Calculated properties

Compound	Symmetry	Case	Method	Remark	Result	observed
B1 MgO	-	-	PBE+D3(BJ)	-	longitudinal speed of sound in a polycrystal 9.748 km/s; transverse speed of sound in a polycrystal 6.191 km/s; elastic Debye temperature 958.1 K	longitudinal speed of sound = 9.707 km/s (rock salt, 300 K, Hill average from single-crystal constants, ultrasonic pulse), transverse speed of sound = 6.041 km/s (periclase, 298 K, isotropic average from single crystal, ultrasonic interferometry), Debye temperature = 950 K (cubic, single crystal)
Ga3InN4	Cm	-	MACE-MPA-0 (machine-learned potential)	-	volume 13 Å³ per atom	-
ordered In0.5Ga0.5N(11-20) surface	P3m1, No. 156	t_film = 5.0 Å	RPBE	-	electron affinity 4.2 eV	-
In4GaAs2Sb3	Cm	Al substituting for In (site 3 of 4), 1 in 12	DFT-r2SCAN	-	lattice constant a 14.65 Å; lattice constant b 4.431 Å; lattice constant c 10.87 Å; mean distance from the doped site to its 4 nearest neighbours 2.625 Å; change in volume per atom -1.521 %	-
InGa2Al3AsP5	Cm, No. 8	-	DFT-PBEsol	-	mean distance from As to its 4 nearest neighbours 2.429 Å; mean distance from P to its 4 nearest neighbours 2.406 Å	-
HfNi2Sb	P63/mmc	(10-10) surface, 7.2 Å film	DFT-PBEsol	-	work function 4.0 eV	-
IrCoGeSi	P21	(100) surface, 4.7 Å film	DFT-PBE	-	mean distance to the nearest neighbour 2.390 Å; distance between the film's outermost nuclei 3.138 Å; shortest distance between two atoms 2.368 Å	-
In3GaSe3S	Cm, No. 8	two-dimensional crystal, 1-layer-thick film	r2SCAN+D4	doubtful	ionization potential 6.2 eV	-
indium aluminum tin oxide (InAlSn2O6)	R3, No. 146	-	DFT-PBEsol	-	lattice constant a 5.441 Å; lattice constant c 14.42 Å	-
ordered InSe0.5S0.5	R3m, No. 160	two-dimensional crystal, number of layers: 3	r2SCAN+D4	doubtful	ionization potential 6.2 eV	-
IrCoCuAl3 intermetallic	P4mm, No. 99	Si replacing Al (Si_Al) (next to 4 Cu and 4 Ir), 1 out of 12	MACE-MPA-0 (machine-learned potential)	-	substitution energy 0.9 eV	-
tantalum tungsten molybdenum selenide (TaW2MoSe8)	Pmm2, No. 25	neutral W vacancy defect (Vac_W) (site 2 of 2), simulation box of 24 atoms	DFT-PBE	-	density of states within about 0.4 eV of the Fermi level 0.604 states/eV per atom	-